Calculated properties

- gaseous tetrakis(dimethylamino)germane (Ge(NMe2)4), Ge atom (bonded to 4 N), isolated molecule: r2SCAN+rVV10 min. Ge-N bond distance 1.83 Å, maximum Ge–N bond length 1.84 Å